Calculated properties

Q: What does transition-state theory on rev-vdW-DF2//r²SCAN+rVV10 give for the reaction Ru(CO)3(dmbd·H)* + H2 → RuH(CO)3(dmbd·H)* + H* (with that H on an atom that held the fragment) on TiN(111), with a full layer of O in the places of the next N, and H on one O in three, carrying the product of O-H* + Ru(dmbd)(CO)3 → O-Ru(CO)3(dmbd·H)* (0.93 nm² cell, gas at 10 Pa) (remark: not checked against measurements; includes a rearrangement of the surface; the product can fall back, so it assumes a further step that takes 1 s; with estimated vibrations)?
A: The log10(net TOF / s⁻¹) at 150 °C, without competing reactions is -6.7, the log10(net TOF / s⁻¹) at 250 °C, without competing reactions is -7.4, the log10(net TOF / s⁻¹) at 350 °C, without competing reactions is -7.9 and the log10(net TOF / s⁻¹) at 450 °C, without competing reactions is -8.3.